Calculated properties

compound; space group; case; method; remark; result
reaction CH3OH* → CH3* + OH* on Ru(0001) precovered with 1.3 (EtCp) per nm²; -; slab area 1.59 × 10⁻¹⁴ cm² per cell; optB88-vdW//rev-vdW-DF2; not checked against measurements; ΔE of reaction with adsorbates at infinite separation -0.76 eV
low quartz (silica); -; gallium-on-silicon substitution complexed with a carbon-on-oxygen substitution (Ga_Si–C_O), Q = -1, S = 1, ~C1; HSE; -; "spin population summed over all C atoms 1.70 electrons; spin population summed over all Ga atoms 0.03 electrons; spin population summed over all O atoms 0.19 electrons; spin population summed over all Si atoms 0.08 electrons"
IGZO; #10; silicon-on-gallium substitution complexed with a nitrogen-on-oxygen substitution (Si_Ga–N_O), Ga and Zn ordered in rows, charge +1, spin 1/2, on the O site with 2 Ga and 2 Zn at a mean 2.03 Å, about C1 symmetry, nucleus: Zn with 4 O at 1.94 to 1.98 Å, 2.59 Å from the atom with the most spin; HSE; the isotropic part lacks core polarization; "⁶⁷Zn isotropic hyperfine interaction A_iso -14.1 MHz; ⁶⁷Zn dipolar hyperfine coupling T (A∥ = a_iso + 2T) 1.54 MHz"
HfI4 on the fully Si–OH terminated 4H-SiC(0001) surface; -; molecular adsorption, coverage 1.02 nm⁻²; HSE06-D3//r²SCAN+rVV10; "not checked against measurements; an idealized termination"; E_ads (negative for stable adsorption) -1.22 eV